Relaxed structures from a DFT study of Al(N(CH3)2)3 adsorbed on Al-terminated RuAl(100) precovered with 3.1 N(CH3)2 per nm²

They can include metastable forms and reference structures, such as a clean host or a free molecule. Learned potentials proposed many of the starting structures, and made any amorphous part.

A slab (Al72C10H30N5Ru54), relaxed in rev-vdW-DF2 with the first 72 atoms held:
171
Lattice="12.6974 0 0 0 12.6974 0 0 0 25" pbc="T T F"
Al 0 0 6
Al 4.233 0 6
Al 8.465 0 6
Al 2.116 2.116 6
Al 6.349 2.116 6
Al 10.581 2.116 6
Al 0 4.233 6
Al 4.233 4.233 6
Al 8.465 4.233 6
Al 2.116 6.349 6
Al 6.349 6.349 6
Al 10.581 6.349 6
Al 0 8.465 6
Al 4.233 8.465 6
Al 8.465 8.465 6
Al 2.116 10.581 6
Al 6.349 10.581 6
Al 10.581 10.581 6
Ru 2.116 0 7.496
Ru 6.349 0 7.496
Ru 10.581 0 7.496
Ru 0 2.116 7.496
Ru 4.233 2.116 7.496
Ru 8.465 2.116 7.496
Ru 2.116 4.233 7.496
Ru 6.349 4.233 7.496
Ru 10.581 4.233 7.496
Ru 0 6.349 7.496
Ru 4.233 6.349 7.496
Ru 8.465 6.349 7.496
Ru 2.116 8.465 7.496
Ru 6.349 8.465 7.496
Ru 10.581 8.465 7.496
Ru 0 10.581 7.496
Ru 4.233 10.581 7.496
Ru 8.465 10.581 7.496
Al 0 0 8.993
Al 4.233 0 8.993
Al 8.465 0 8.993
Al 2.116 2.116 8.993
Al 6.349 2.116 8.993
Al 10.581 2.116 8.993
Al 0 4.233 8.993
Al 4.233 4.233 8.993
Al 8.465 4.233 8.993
Al 2.116 6.349 8.993
Al 6.349 6.349 8.993
Al 10.581 6.349 8.993
Al 0 8.465 8.993
Al 4.233 8.465 8.993
Al 8.465 8.465 8.993
Al 2.116 10.581 8.993
Al 6.349 10.581 8.993
Al 10.581 10.581 8.993
Ru 2.116 0 10.489
Ru 6.349 0 10.489
Ru 10.581 0 10.489
Ru 0 2.116 10.489
Ru 4.233 2.116 10.489
Ru 8.465 2.116 10.489
Ru 2.116 4.233 10.489
Ru 6.349 4.233 10.489
Ru 10.581 4.233 10.489
Ru 0 6.349 10.489
Ru 4.233 6.349 10.489
Ru 8.465 6.349 10.489
Ru 2.116 8.465 10.489
Ru 6.349 8.465 10.489
Ru 10.581 8.465 10.489
Ru 0 10.581 10.489
Ru 4.233 10.581 10.489
Ru 8.465 10.581 10.489
Al 4.206 0.006 11.944
Al 6.334 2.169 11.945
Al 0.021 4.194 11.932
Al 10.56 6.387 11.932
Al 4.247 8.412 11.945
Al 2.079 10.63 11.948
Al 6.375 10.575 11.944
Al 8.502 12.649 11.948
Al 2.095 2.125 12.004
Al 10.619 2.088 11.967
Al 4.267 4.238 12.018
Al 8.421 4.227 11.96
Al 6.314 6.343 12.018
Al 2.16 6.354 11.96
Al 8.486 8.457 12.004
Al 12.659 8.493 11.967
Al 10.563 10.584 12.006
Al 0.018 12.695 12.005
Ru 6.354 0 13.398
Ru 8.472 2.104 13.417
Ru 10.579 4.223 13.397
Ru 0.002 6.358 13.397
Ru 2.11 8.477 13.417
Ru 4.228 10.581 13.398
Ru 4.232 2.083 13.485
Ru 2.131 4.288 13.485
Ru 8.45 6.293 13.485
Ru 6.349 8.498 13.485
Ru 10.593 0.029 13.585
Ru 2.177 0.063 13.648
Ru 0.007 2.112 13.641
Ru 10.574 8.469 13.641
Ru 8.404 10.518 13.649
Ru 12.686 10.552 13.585
Ru 6.364 4.289 13.715
Ru 4.217 6.292 13.716
Al 8.435 0.005 14.703
Al 6.362 2.092 14.684
Al 12.691 4.28 14.675
Al 10.587 6.301 14.674
Al 4.219 8.489 14.684
Al 2.147 10.576 14.702
Al 10.553 10.599 14.829
Al 0.029 12.68 14.829
Al 10.493 2.201 14.922
Al 8.588 4.124 14.922
Al 1.993 6.458 14.923
Al 0.088 8.38 14.921
Al 6.213 10.659 14.908
Al 4.368 12.619 14.906
Al 2.197 2.248 14.97
Al 4.154 4.109 15
Al 6.427 6.472 15
Al 8.383 8.333 14.97
N 9.597 3.121 16.554
N 3.154 3.175 16.593
N 7.426 7.406 16.593
N 0.984 7.461 16.553
N 5.29 11.639 16.554
H 7.025 0.114 16.841
H 7.906 1.89 16.828
H 11.268 4.38 16.843
H 12.009 6.2 16.844
H 2.673 8.694 16.827
H 3.552 10.469 16.842
H 4.619 1.679 16.862
H 1.68 4.667 16.855
H 8.902 5.915 16.855
H 5.958 8.898 16.861
C 8.706 2.348 17.427
C 10.559 3.788 17.439
C 0.022 6.793 17.439
C 1.875 8.234 17.426
C 4.312 10.993 17.439
C 6.267 12.285 17.439
C 3.969 2.327 17.47
C 2.328 4.02 17.465
C 8.252 6.561 17.465
C 6.609 8.253 17.47
H 9.244 1.541 17.961
H 11.145 3.049 18.021
H 12.133 7.531 18.021
H 1.336 9.041 17.961
H 5.799 0.323 18.12
H 3.338 1.681 18.112
H 4.617 2.934 18.132
H 1.679 3.408 18.122
H 2.952 4.668 18.111
H 7.628 5.912 18.11
H 8.9 7.173 18.123
H 5.963 7.644 18.132
H 7.239 8.9 18.111
H 4.781 10.258 18.12
H 6.79 11.536 18.063
H 3.791 11.743 18.064
H 8.228 3 18.183
H 10.063 4.466 18.159
H 0.519 6.116 18.16
H 2.353 7.583 18.183

A slab (Al72C10H30N5Ru54), relaxed in rev-vdW-DF2 with the first 72 atoms held:
171
Lattice="12.6974 0 0 0 12.6974 0 0 0 25" pbc="T T F"
Al 0 0 6
Al 4.233 0 6
Al 8.465 0 6
Al 2.116 2.116 6
Al 6.349 2.116 6
Al 10.581 2.116 6
Al 0 4.233 6
Al 4.233 4.233 6
Al 8.465 4.233 6
Al 2.116 6.349 6
Al 6.349 6.349 6
Al 10.581 6.349 6
Al 0 8.465 6
Al 4.233 8.465 6
Al 8.465 8.465 6
Al 2.116 10.581 6
Al 6.349 10.581 6
Al 10.581 10.581 6
Ru 2.116 0 7.496
Ru 6.349 0 7.496
Ru 10.581 0 7.496
Ru 0 2.116 7.496
Ru 4.233 2.116 7.496
Ru 8.465 2.116 7.496
Ru 2.116 4.233 7.496
Ru 6.349 4.233 7.496
Ru 10.581 4.233 7.496
Ru 0 6.349 7.496
Ru 4.233 6.349 7.496
Ru 8.465 6.349 7.496
Ru 2.116 8.465 7.496
Ru 6.349 8.465 7.496
Ru 10.581 8.465 7.496
Ru 0 10.581 7.496
Ru 4.233 10.581 7.496
Ru 8.465 10.581 7.496
Al 0 0 8.993
Al 4.233 0 8.993
Al 8.465 0 8.993
Al 2.116 2.116 8.993
Al 6.349 2.116 8.993
Al 10.581 2.116 8.993
Al 0 4.233 8.993
Al 4.233 4.233 8.993
Al 8.465 4.233 8.993
Al 2.116 6.349 8.993
Al 6.349 6.349 8.993
Al 10.581 6.349 8.993
Al 0 8.465 8.993
Al 4.233 8.465 8.993
Al 8.465 8.465 8.993
Al 2.116 10.581 8.993
Al 6.349 10.581 8.993
Al 10.581 10.581 8.993
Ru 2.116 0 10.489
Ru 6.349 0 10.489
Ru 10.581 0 10.489
Ru 0 2.116 10.489
Ru 4.233 2.116 10.489
Ru 8.465 2.116 10.489
Ru 2.116 4.233 10.489
Ru 6.349 4.233 10.489
Ru 10.581 4.233 10.489
Ru 0 6.349 10.489
Ru 4.233 6.349 10.489
Ru 8.465 6.349 10.489
Ru 2.116 8.465 10.489
Ru 6.349 8.465 10.489
Ru 10.581 8.465 10.489
Ru 0 10.581 10.489
Ru 4.233 10.581 10.489
Ru 8.465 10.581 10.489
Al 6.332 2.166 11.947
Al 0.011 4.197 11.945
Al 2.148 6.351 11.944
Al 10.578 6.397 11.945
Al 4.236 8.416 11.945
Al 12.665 8.463 11.944
Al 2.105 10.617 11.945
Al 8.482 12.648 11.947
Al 0.027 0.024 12.005
Al 2.089 2.092 12.005
Al 10.626 2.12 11.964
Al 4.271 4.223 12.006
Al 8.426 4.236 11.963
Al 6.341 6.346 12.001
Al 8.472 8.467 12.001
Al 6.388 10.578 11.963
Al 10.542 10.591 12.006
Al 4.188 12.694 11.964
Ru 6.339 -0.001 13.409
Ru 8.474 2.117 13.409
Ru 2.127 4.227 13.444
Ru 10.586 4.248 13.413
Ru 4.227 10.566 13.413
Ru 12.686 10.586 13.444
Ru 10.589 0.051 13.495
Ru 4.225 2.066 13.495
Ru 8.466 6.311 13.49
Ru 0.006 6.352 13.476
Ru 2.11 8.461 13.476
Ru 6.348 8.502 13.49
Ru 4.283 6.287 13.639
Ru 10.531 8.527 13.639
Ru 2.122 0.054 13.719
Ru 12.692 2.062 13.719
Ru 6.367 4.285 13.714
Ru 8.447 10.529 13.714
Al 8.45 0.027 14.685
Al 6.363 2.09 14.685
Al 0.002 4.247 14.702
Al 2.117 6.335 14.725
Al 10.582 6.346 14.703
Al -0.001 8.479 14.725
Al 4.231 8.467 14.703
Al 2.114 10.567 14.702
Al 10.477 2.22 14.92
Al 8.584 4.147 14.917
Al 6.229 10.667 14.917
Al 4.337 12.593 14.92
Al 2.198 2.236 15.008
Al 4.153 4.109 14.974
Al 6.451 6.464 14.997
Al 8.363 8.35 14.997
Al 10.661 10.705 14.974
Al 12.615 12.577 15.008
N 3.16 3.213 16.594
N 9.557 3.208 16.559
N 7.407 7.407 16.602
N 5.256 11.606 16.559
N 11.654 11.6 16.594
H 11.17 4.57 16.846
H 3.644 10.243 16.846
H 6.901 0.203 16.864
H 10.177 0.387 16.863
H 4.636 1.729 16.863
H 7.913 1.914 16.864
H 1.689 4.722 16.877
H 8.888 5.927 16.868
H 5.926 8.887 16.868
H 0.427 10.092 16.877
C 10.509 3.911 17.435
C 4.304 10.903 17.435
C 3.989 2.378 17.471
C 8.618 2.517 17.454
C 2.344 4.064 17.473
C 8.235 6.569 17.476
C 6.579 8.245 17.476
C 12.47 10.749 17.473
C 6.196 12.297 17.455
C 10.824 12.436 17.471
H 8.028 3.242 18.048
H 11.149 3.192 17.983
H 3.664 11.621 17.983
H 6.785 11.572 18.048
H 11.445 0.383 18.125
H 3.369 1.733 18.125
H 4.64 2.995 18.122
H 1.699 3.455 18.135
H 2.979 4.706 18.113
H 7.612 5.917 18.121
H 8.878 7.184 18.135
H 5.935 7.629 18.134
H 7.201 8.896 18.122
H 11.835 10.107 18.113
H 0.417 11.359 18.135
H 10.174 11.819 18.122
H 5.679 0.27 18.167
H 9.134 1.847 18.167
H 9.993 4.535 18.187
H 4.821 10.279 18.187

A slab (Al72C10H30N5Ru54), relaxed in rev-vdW-DF2 with the first 72 atoms held:
171
Lattice="12.6974 0 0 0 12.6974 0 0 0 25" pbc="T T F"
Al 0 0 6
Al 4.233 0 6
Al 8.465 0 6
Al 2.116 2.116 6
Al 6.349 2.116 6
Al 10.581 2.116 6
Al 0 4.233 6
Al 4.233 4.233 6
Al 8.465 4.233 6
Al 2.116 6.349 6
Al 6.349 6.349 6
Al 10.581 6.349 6
Al 0 8.465 6
Al 4.233 8.465 6
Al 8.465 8.465 6
Al 2.116 10.581 6
Al 6.349 10.581 6
Al 10.581 10.581 6
Ru 2.116 0 7.496
Ru 6.349 0 7.496
Ru 10.581 0 7.496
Ru 0 2.116 7.496
Ru 4.233 2.116 7.496
Ru 8.465 2.116 7.496
Ru 2.116 4.233 7.496
Ru 6.349 4.233 7.496
Ru 10.581 4.233 7.496
Ru 0 6.349 7.496
Ru 4.233 6.349 7.496
Ru 8.465 6.349 7.496
Ru 2.116 8.465 7.496
Ru 6.349 8.465 7.496
Ru 10.581 8.465 7.496
Ru 0 10.581 7.496
Ru 4.233 10.581 7.496
Ru 8.465 10.581 7.496
Al 0 0 8.993
Al 4.233 0 8.993
Al 8.465 0 8.993
Al 2.116 2.116 8.993
Al 6.349 2.116 8.993
Al 10.581 2.116 8.993
Al 0 4.233 8.993
Al 4.233 4.233 8.993
Al 8.465 4.233 8.993
Al 2.116 6.349 8.993
Al 6.349 6.349 8.993
Al 10.581 6.349 8.993
Al 0 8.465 8.993
Al 4.233 8.465 8.993
Al 8.465 8.465 8.993
Al 2.116 10.581 8.993
Al 6.349 10.581 8.993
Al 10.581 10.581 8.993
Ru 2.116 0 10.489
Ru 6.349 0 10.489
Ru 10.581 0 10.489
Ru 0 2.116 10.489
Ru 4.233 2.116 10.489
Ru 8.465 2.116 10.489
Ru 2.116 4.233 10.489
Ru 6.349 4.233 10.489
Ru 10.581 4.233 10.489
Ru 0 6.349 10.489
Ru 4.233 6.349 10.489
Ru 8.465 6.349 10.489
Ru 2.116 8.465 10.489
Ru 6.349 8.465 10.489
Ru 10.581 8.465 10.489
Ru 0 10.581 10.489
Ru 4.233 10.581 10.489
Ru 8.465 10.581 10.489
Al 4.232 0.04 11.937
Al 10.581 2.083 11.931
Al 0.041 4.233 11.937
Al 8.424 4.232 11.937
Al 10.581 6.382 11.931
Al 4.232 8.425 11.937
Al 2.083 10.581 11.933
Al 6.382 10.581 11.933
Al 2.154 2.155 11.997
Al 6.312 2.154 11.996
Al 4.233 4.233 12.029
Al 2.153 6.311 11.996
Al 6.311 6.31 11.997
Al 8.5 8.501 11.993
Al 12.662 8.502 11.993
Al 10.581 10.581 12.015
Al 8.5 12.661 11.993
Al 12.662 12.661 11.993
Ru 2.114 0.008 13.431
Ru 6.351 0.007 13.431
Ru 0.005 2.112 13.428
Ru 8.46 2.112 13.428
Ru 10.581 4.232 13.438
Ru 0.005 6.353 13.428
Ru 8.46 6.353 13.428
Ru 2.114 8.458 13.431
Ru 6.351 8.457 13.431
Ru 4.233 10.581 13.438
Ru 8.468 10.58 13.65
Ru 12.694 10.582 13.65
Ru 4.234 2.153 13.65
Ru 2.159 4.233 13.674
Ru 6.305 4.232 13.674
Ru 4.231 6.312 13.65
Ru 10.581 8.468 13.65
Ru 10.582 12.694 13.65
Al 10.581 2.149 14.7
Al 8.475 4.232 14.693
Al 12.688 4.233 14.693
Al 10.581 6.315 14.7
Al 4.232 8.472 14.696
Al 2.151 10.582 14.702
Al 6.315 10.581 14.702
Al 4.233 12.691 14.696
Al 0.098 0.094 14.947
Al 8.369 0.091 14.945
Al 0.096 8.373 14.946
Al 8.367 8.371 14.948
Al 10.581 10.581 14.89
Al 2.018 2.024 14.956
Al 6.45 2.02 14.957
Al 2.015 6.444 14.957
Al 6.447 6.441 14.956
Al 4.233 4.232 15.184
N 1.031 1.042 16.561
N 7.441 1.033 16.561
N 1.025 7.431 16.561
N 7.433 7.423 16.561
H 12.225 2.519 16.846
H 8.937 5.947 16.847
H 8.943 2.51 16.85
H 12.22 5.954 16.851
H 2.543 8.891 16.853
H 5.916 8.883 16.854
H 2.548 12.279 16.855
H 5.924 12.269 16.852
N 4.231 4.23 17.046
H 6.321 4.144 17.245
H 2.141 4.315 17.239
C 1.864 0.211 17.448
C 6.613 0.196 17.447
C 0.152 1.831 17.442
C 8.326 1.814 17.443
C 8.311 6.633 17.442
C 0.14 6.65 17.444
C 1.854 8.268 17.447
C 6.6 8.254 17.448
C 5.412 4.173 17.868
C 3.048 4.285 17.865
H 9.011 1.153 18.009
H 12.173 1.176 18.023
H 8.986 7.288 18.025
H 12.154 7.311 18.011
H 2.478 0.837 18.122
H 6.004 0.817 18.13
H 2.463 7.646 18.13
H 5.986 7.627 18.122
H 1.23 8.943 18.063
H 7.221 8.923 18.073
H 1.242 12.239 18.073
H 7.237 12.218 18.063
H 0.737 2.436 18.157
H 7.747 2.407 18.173
H 7.725 6.027 18.156
H 0.719 6.056 18.173
H 5.422 3.274 18.53
H 2.964 3.404 18.544
H 5.495 5.053 18.548
H 3.035 5.183 18.528

A slab (Al72C10H30N5Ru54), relaxed in rev-vdW-DF2 with the first 72 atoms held:
171
Lattice="12.6974 0 0 0 12.6974 0 0 0 25" pbc="T T F"
Al 0 0 6
Al 4.233 0 6
Al 8.465 0 6
Al 2.116 2.116 6
Al 6.349 2.116 6
Al 10.581 2.116 6
Al 0 4.233 6
Al 4.233 4.233 6
Al 8.465 4.233 6
Al 2.116 6.349 6
Al 6.349 6.349 6
Al 10.581 6.349 6
Al 0 8.465 6
Al 4.233 8.465 6
Al 8.465 8.465 6
Al 2.116 10.581 6
Al 6.349 10.581 6
Al 10.581 10.581 6
Ru 2.116 0 7.496
Ru 6.349 0 7.496
Ru 10.581 0 7.496
Ru 0 2.116 7.496
Ru 4.233 2.116 7.496
Ru 8.465 2.116 7.496
Ru 2.116 4.233 7.496
Ru 6.349 4.233 7.496
Ru 10.581 4.233 7.496
Ru 0 6.349 7.496
Ru 4.233 6.349 7.496
Ru 8.465 6.349 7.496
Ru 2.116 8.465 7.496
Ru 6.349 8.465 7.496
Ru 10.581 8.465 7.496
Ru 0 10.581 7.496
Ru 4.233 10.581 7.496
Ru 8.465 10.581 7.496
Al 0 0 8.993
Al 4.233 0 8.993
Al 8.465 0 8.993
Al 2.116 2.116 8.993
Al 6.349 2.116 8.993
Al 10.581 2.116 8.993
Al 0 4.233 8.993
Al 4.233 4.233 8.993
Al 8.465 4.233 8.993
Al 2.116 6.349 8.993
Al 6.349 6.349 8.993
Al 10.581 6.349 8.993
Al 0 8.465 8.993
Al 4.233 8.465 8.993
Al 8.465 8.465 8.993
Al 2.116 10.581 8.993
Al 6.349 10.581 8.993
Al 10.581 10.581 8.993
Ru 2.116 0 10.489
Ru 6.349 0 10.489
Ru 10.581 0 10.489
Ru 0 2.116 10.489
Ru 4.233 2.116 10.489
Ru 8.465 2.116 10.489
Ru 2.116 4.233 10.489
Ru 6.349 4.233 10.489
Ru 10.581 4.233 10.489
Ru 0 6.349 10.489
Ru 4.233 6.349 10.489
Ru 8.465 6.349 10.489
Ru 2.116 8.465 10.489
Ru 6.349 8.465 10.489
Ru 10.581 8.465 10.489
Ru 0 10.581 10.489
Ru 4.233 10.581 10.489
Ru 8.465 10.581 10.489
Al 2.075 2.11 11.944
Al 6.358 2.159 11.941
Al 4.275 4.242 11.942
Al 10.539 6.339 11.942
Al 8.456 8.422 11.941
Al 0.041 8.471 11.944
Al 10.587 10.622 11.944
Al 4.226 12.657 11.944
Al 12.66 0.037 12.01
Al 10.597 2.101 12.002
Al 0.003 4.19 11.966
Al 8.473 4.224 12
Al 2.113 6.391 11.966
Al 6.341 6.356 12
Al 4.217 8.48 12.002
Al 2.153 10.544 12.01
Al 6.307 10.584 11.966
Al 8.507 12.694 11.966
Ru 6.353 0.007 13.421
Ru 2.123 4.237 13.421
Ru 12.69 6.344 13.421
Ru 0.006 10.587 13.445
Ru 8.46 10.574 13.421
Ru 2.11 12.691 13.445
Ru 4.231 2.115 13.454
Ru 8.47 2.069 13.491
Ru 10.628 4.227 13.491
Ru 4.186 6.354 13.491
Ru 6.343 8.512 13.491
Ru 10.583 8.466 13.454
Ru 6.398 4.281 13.629
Ru 8.416 6.3 13.629
Ru 10.575 0.053 13.721
Ru 12.644 2.123 13.721
Ru 2.17 8.458 13.722
Ru 4.239 10.528 13.721
Al 4.235 0.016 14.702
Al 2.133 2.118 14.702
Al 6.349 2.107 14.7
Al 4.223 4.232 14.7
Al 10.591 6.349 14.7
Al 8.465 8.474 14.7
Al 12.681 8.463 14.702
Al 10.579 10.565 14.702
Al 0.099 4.339 14.925
Al 2.018 6.242 14.925
Al 6.456 10.68 14.925
Al 8.358 12.599 14.925
Al 10.473 2.224 15.029
Al 8.573 4.124 14.957
Al 6.241 6.457 14.957
Al 4.342 8.357 15.03
Al 2.022 10.675 14.982
Al 0.095 12.603 14.983
N 9.493 3.204 16.596
N 1.058 5.291 16.565
N 5.323 7.377 16.596
N 1.059 11.638 16.583
N 7.407 11.64 16.565
H 5.816 0.325 16.869
H 2.548 0.43 16.867
H 7.997 1.74 16.859
H 2.442 3.702 16.87
H 10.958 4.699 16.86
H 3.857 5.883 16.86
H 12.37 6.88 16.869
H 6.82 8.84 16.859
H 12.267 10.15 16.867
H 8.998 10.258 16.87
C 8.644 2.387 17.469
C 10.311 4.052 17.47
C 1.771 4.357 17.453
C 0.344 6.226 17.452
C 4.507 6.528 17.47
C 6.173 8.194 17.469
C 0.227 10.805 17.464
C 8.342 10.928 17.453
C 6.471 12.352 17.452
C 1.893 12.471 17.464
H 1.059 3.711 18.003
H 1.056 6.874 18
H 5.825 11.64 18.001
H 8.987 11.641 18.002
H 1.271 0.416 18.117
H 9.251 1.739 18.134
H 7.995 3.016 18.108
H 10.957 3.445 18.135
H 9.682 4.703 18.109
H 5.137 5.875 18.105
H 3.863 7.134 18.139
H 6.823 7.564 18.107
H 5.567 8.841 18.134
H 0.85 10.16 18.114
H 12.281 11.427 18.117
H 2.537 11.848 18.114
H 7.002 0.268 18.203
H 2.383 4.889 18.204
H 12.431 5.694 18.204
H 7.811 10.315 18.204

A slab (Al73C16H48N8Ru54), relaxed in rev-vdW-DF2 with the first 72 atoms held:
199
Lattice="12.6974 0 0 0 12.6974 0 0 0 30" pbc="T T F"
Al 0 0 6
Al 4.233 0 6
Al 8.465 0 6
Al 2.116 2.116 6
Al 6.349 2.116 6
Al 10.581 2.116 6
Al 0 4.233 6
Al 4.233 4.233 6
Al 8.465 4.233 6
Al 2.116 6.349 6
Al 6.349 6.349 6
Al 10.581 6.349 6
Al 0 8.465 6
Al 4.233 8.465 6
Al 8.465 8.465 6
Al 2.116 10.581 6
Al 6.349 10.581 6
Al 10.581 10.581 6
Ru 2.116 0 7.496
Ru 6.349 0 7.496
Ru 10.581 0 7.496
Ru 0 2.116 7.496
Ru 4.233 2.116 7.496
Ru 8.465 2.116 7.496
Ru 2.116 4.233 7.496
Ru 6.349 4.233 7.496
Ru 10.581 4.233 7.496
Ru 0 6.349 7.496
Ru 4.233 6.349 7.496
Ru 8.465 6.349 7.496
Ru 2.116 8.465 7.496
Ru 6.349 8.465 7.496
Ru 10.581 8.465 7.496
Ru 0 10.581 7.496
Ru 4.233 10.581 7.496
Ru 8.465 10.581 7.496
Al 0 0 8.993
Al 4.233 0 8.993
Al 8.465 0 8.993
Al 2.116 2.116 8.993
Al 6.349 2.116 8.993
Al 10.581 2.116 8.993
Al 0 4.233 8.993
Al 4.233 4.233 8.993
Al 8.465 4.233 8.993
Al 2.116 6.349 8.993
Al 6.349 6.349 8.993
Al 10.581 6.349 8.993
Al 0 8.465 8.993
Al 4.233 8.465 8.993
Al 8.465 8.465 8.993
Al 2.116 10.581 8.993
Al 6.349 10.581 8.993
Al 10.581 10.581 8.993
Ru 2.116 0 10.489
Ru 6.349 0 10.489
Ru 10.581 0 10.489
Ru 0 2.116 10.489
Ru 4.233 2.116 10.489
Ru 8.465 2.116 10.489
Ru 2.116 4.233 10.489
Ru 6.349 4.233 10.489
Ru 10.581 4.233 10.489
Ru 0 6.349 10.489
Ru 4.233 6.349 10.489
Ru 8.465 6.349 10.489
Ru 2.116 8.465 10.489
Ru 6.349 8.465 10.489
Ru 10.581 8.465 10.489
Ru 0 10.581 10.489
Ru 4.233 10.581 10.489
Ru 8.465 10.581 10.489
Al 8.498 0.002 11.946
Al 10.566 2.104 11.918
Al 0.026 4.268 11.943
Al 2.142 6.296 11.946
Al 4.262 8.437 11.932
Al 2.071 10.586 11.942
Al 6.315 10.577 11.942
Al 0.043 0.022 11.963
Al 4.254 0.022 11.97
Al 2.14 2.099 11.987
Al 6.317 2.158 11.997
Al 4.242 4.198 12.046
Al 8.409 4.229 11.981
Al 6.367 6.328 12.024
Al 10.57 6.396 11.973
Al 8.493 8.445 11.966
Al 12.663 8.51 11.967
Al 10.557 10.551 11.98
Ru 0.002 2.175 13.45
Ru 10.597 4.244 13.396
Ru 2.11 8.459 13.395
Ru 8.453 2.069 13.523
Ru 4.269 6.304 13.549
Ru 12.694 6.408 13.457
Ru 6.363 8.525 13.537
Ru 4.166 10.579 13.458
Ru 8.411 10.589 13.454
Ru 12.637 10.653 13.521
Ru 2.172 12.628 13.518
Ru 6.403 12.67 13.455
Ru 10.638 12.695 13.463
Ru 4.181 2.063 13.63
Ru 2.048 4.167 13.617
Ru 8.501 6.352 13.555
Ru 10.648 8.483 13.685
Ru 6.325 4.253 14.002
Al 10.598 2.122 14.662
Al 8.599 4.203 14.748
Al 2.108 6.357 14.669
Al 4.199 8.461 14.667
Al 8.494 8.502 14.742
Al 6.338 1.983 14.781
Al 0.094 0.123 14.879
Al 12.585 4.361 14.908
Al 10.673 6.274 14.929
Al 0.124 8.557 14.92
Al 1.993 10.473 14.883
Al 6.23 10.668 14.903
Al 10.473 10.681 14.921
Al 4.338 12.581 14.925
Al 8.578 12.588 14.9
Al 2.011 1.976 14.953
Al 4.038 4.185 15.001
Al 6.405 6.557 14.956
N 1.05 1.08 16.575
Al 6.2 4.465 16.646
N 11.572 5.292 16.558
N 1.021 9.401 16.583
N 5.299 11.63 16.565
N 9.539 11.594 16.568
H 12.295 2.581 16.82
H 0.398 6.718 16.79
H 3.939 10.047 16.85
H 6.705 0.494 16.875
H 10.853 0.525 16.853
H 10.084 3.815 16.9
H 2.626 8.067 16.913
H 8.1 10.059 16.889
H 12.191 10.832 16.852
H 2.325 12.122 16.864
N 4.256 4.218 17.002
H 8.598 5.953 17.004
N 6.532 6.417 16.964
H 4.634 2.136 17.14
H 8.303 2.209 17.139
H 3.346 6.124 17.155
H 4.683 7.438 17.208
C 0.282 1.981 17.437
C 12.389 6.153 17.413
H 8.223 7.652 17.366
C 0.03 10.069 17.435
C 8.874 10.617 17.444
C 1.831 0.209 17.457
H 2.974 2.632 17.537
C 10.736 4.5 17.466
C 7.882 6.605 17.514
C 1.888 8.645 17.492
C 4.536 10.747 17.45
C 6.05 12.522 17.455
C 10.276 12.505 17.455
C 4.037 2.911 17.634
H 2.331 4.769 17.679
C 3.364 5.163 17.682
C 5.667 7.359 17.684
H 6.124 8.364 17.658
H 11.983 9.35 17.834
H 9.599 9.882 17.849
H 2.614 0.755 18.016
H 0.933 2.68 18.001
H 11.768 6.875 17.981
H 5.372 0.446 18.068
H 9.585 0.376 18.104
C 8.004 2.557 18.142
N 7.054 3.635 18.055
H 10.096 5.142 18.096
H 0.274 5.563 18.149
H 1.321 7.942 18.129
H 5.207 10.162 18.106
H 3.856 11.313 18.114
H 10.978 11.968 18.121
H 12.38 1.425 18.182
H 11.35 3.893 18.157
H 2.43 9.32 18.178
H 6.682 11.955 18.16
H 1.183 12.424 18.208
H 0.504 10.562 18.302
H 8.392 11.104 18.309
H 7.908 6.39 18.598
H 7.596 1.684 18.7
H 4.295 2.93 18.709
H 8.929 2.857 18.684
H 3.66 5.337 18.734
H 5.526 7.076 18.745
C 6.692 4.079 19.387
H 5.95 4.893 19.355
H 6.254 3.256 19.996
H 7.572 4.452 19.956
